Computed values

diamond cubic Si, interstitial Ti diffusion, path: the lowest for long-range travel, charge +1 by r²SCAN (remark: this method missed its lab check) → minimum eigenvalue of ΔPij = Pij(saddle) − ⟨Pij(ground state)⟩, averaged over orientations, P being the elastic dipole tensor (positive for expansion) 0.7 eV, second-largest eigenvalue of the migration dipole tensor P_sad − ⟨Pgs⟩, ground state averaged over its orientations, positive sign for dilation 6.0 eV, maximum eigenvalue of the elastic dipole difference P_saddle − ⟨Pgs⟩, with ⟨ ⟩ the average over orientations (positive = expansive) 9.3 eV
layer of atomic O on the Ni-terminated δ-Ni2Si(100) surface, axes b < a < c, 5.7 O atoms/nm² by r²SCAN+rVV10 on rescaled rev-vdW-DF2 geometries (remark: the same calculation in rev-vdW-DF2 missed its lab check on pure metals; the clean slab may be magnetic; metastable, as a structure with a displaced host atom lies lower) → mean adsorption energy per O atom (O taken from gaseous H2O minus H2, negative if exothermic) -0.22 eV
amorphous InGaZnO4 (cooled at 270 K/ps), O atom (bonded to 2 In and 1 Zn; 3.68 Å from the defect) at interstitial H (charge +1; as a hydroxyl; nearest metals Ga at 2.4 Å, In at 2.6 Å, In at 2.8 Å, Zn at 2.9 Å and Ga at 3.1 Å) by r²SCAN (remark: such values missed their lab check; a learned potential made the glass) → ¹⁷O quadrupole coupling constant (C_Q) 5.36 MHz, quadrupole asymmetry parameter η 0.34
aqueous [Ga(C6H5O3)(H2O)4]²⁺, octahedral, singlet, ligand bound by 1 carbonyl O and 1 phenolic O; ligand, in any protonation state: maltolate by B3LYP-D4/C-PCM with no outer waters → max. harmonic vib. freq. 3794 cm^-1
aqueous oxidation of the Si-Si bond of Si(OH)3-SiH2BH3⁻ (a cluster model of boron-doped silicon) by peracetic acid, oxidation in a single elementary step, 1 molar etchant, 3 more waters included explicitly by LC-ωPBE-D3(BJ)/SMD//B3LYP-D4 (remark: this method missed its lab check) → relative Gibbs energy of the pre-reactive complex (25 °C, separated reactants as zero) 16.3 kJ mol⁻¹, Gibbs energy of the transition state relative to the separated reactants (2 Si-O bonds form, Si-Si breaks, O-O breaks and 2 H transfers, 25 °C) 117.5 kJ/mol, ΔGPC relative to isolated reactants (T = 25 °C) -533.0 kJ mol⁻¹
[AlMe2(OiPr)]2 adsorbed on hydroxylated α-Al2O3(0001), with 15.3 bridging OH per nm², associative (non-dissociative) adsorption at 0.73 nm⁻² by r²SCAN+rVV10 → net Bader charge of the adsorbate 0.01 e, adsorption-induced change in vacuum level, ΔE_vac 0.20 eV
clean Ir(111) surface, C atom (in C14H17Ru; bonded to H and 2 C, and to Ir of the surface; one of 2 alike) of reacted Ru(EtCp)2 (split into C14H17Ru (on Ir) and H (on Ir)), surface coverage 0.98 nm⁻² by r²SCAN ΔSCF on r²SCAN+rVV10 geometries (remark: its lab check passed, but had no case like this; other products may be lower) → carbon 1s electron binding energy below the Fermi level after calibration against a single experimental peak 284.10 eV
Pt in place of one Si atom 2.7 Å below the Si-terminated hexagonal MoSi2(10-11) surface by rev-vdW-DF2 → signed vertical distance of Pt above the clean slab's top atoms -2.56 Å, off-site displacement of Pt 0.19 Å, distance from the platinum atom to its nearest silicon neighbor 2.54 Å, distance from the platinum atom to its nearest molybdenum neighbor 2.62 Å, QTAIM charge of Pt -1.16 e, maximum host-atom displacement 0.25 Å
the reaction Al(CH3)2Cl* → Al(CH3)Cl* + CH3* on Cu(111) by rev-vdW-DF2 (remark: this method puts whole depositions too far uphill) → reaction energy relative to isolated adsorbed species, without coadsorbate interactions 0.29 eV
clean Si(001)-2×1, with its top two layers of Ge, reaction PH3(g) → PH2* + H* (dissociative adsorption) at the two atoms of one dimer (bare Ge and bare Ge), 2.36 nm² cell by transition-state theory on RPBE//r²SCAN+rVV10 (remark: r2SCAN+rVV10 missed its lab check on barriers) → log10 of the rate coefficient in s⁻¹ for crossing the barrier out of the adsorbed state at 800 °C 8.3
non-crystalline In-Ga oxide of metal composition In:Ga = 2:1, In atom (bonded to 6 O; to 5 O without the defect; 3.48 Å from the defect) at an O vacancy (charge +2; the missing O was bonded to 1 In and 2 Ga; nearest metals Ga at 2.3 Å, Ga at 2.4 Å, In at 2.4 Å, Ga at 3.1 Å and Ga at 3.1 Å) by LAK on r²SCAN geometries (remark: such values missed their lab check, which had only other elements; a learned potential made the glass; the structure isn't a minimum in HSE06; includes a lasting rearrangement of the glass) → indium-115 quadrupolar coupling C_Q -194 MHz
gas-phase reaction Ga(iPr)3 + NH3 → Ga(iPr)2(NH2) + C3H8 by ωB97M-V//PBE0-D3(BJ) (remark: not checked against measurements; the barrier from the reactants' complex may be much higher) → ΔH‡ (298 K), one step, relative to separated reactants 61.1 kJ mol⁻¹, single-step Gibbs energy of the transition state relative to separated reactants at 298 K and 1 bar 107 kJ mol⁻¹, single-step Gibbs energy of the transition state relative to separated reactants at 500 K and 1 bar 138 kJ mol⁻¹, single-step Gibbs energy of the transition state relative to separated reactants at 700 K and 1 bar 168 kJ mol⁻¹
aqueous half-reaction [Pd(OH)4(H2O)2] + 2 e⁻ ⇌ [Pd(OH)4]²⁻ + 2 H2O by DLPNO-CCSD(T)/CBS//B3LYP-D4 plus ωB97M-V/SMD solvation with no outer waters and a literature proton hydration energy (remark: the same calculation in ωB97M-V/SMD missed its lab check; the method's mean absolute error on like measurements is 0.29 V) → E⁰ vs. standard hydrogen electrode 0.79 V
CuAl (C2/m), Al self-interstitial, displacing one copper atom from its site, cell setting with β = 125° by PBEsol + dilute-defect thermodynamics (remark: not checked against measurements) → low-T effective defect formation energy, E_f^eff, for the on-stoichiometry crystal 0.95 eV
adsorption system BH2OC(CF3)(CHC(CF3)(O)) on ruthenium (0001) by detailed balance with unit sticking on RPBE//rev-vdW-DF2 (remark: the same calculation in rev-vdW-DF2 missed its lab check on binding energies) → log10(k_des/s⁻¹) at 200 °C 9.6, log10(k_des/s⁻¹) at 300 °C 11.2, log10(k_des/s⁻¹) at 400 °C 12.4
a Si dangling bond (backed by three N) near the interface of Si3N4 on the polar faces of Al0.25Ga0.75N, 1.0 Å into the amorphous Si3N4 from interface 2, the N face, (000-1), of Al0.25Ga0.75N against Si3N4, total charge 0, reaction: Si• + H2O → Si-OH + H by r²SCAN+rVV10 (remark: one path at one site in one model; the released atom ends up bonded, not free; not checked against measurements) → barrier for the forward reaction 1.11 eV, reverse barrier 0.79 eV, reaction energy 0.32 eV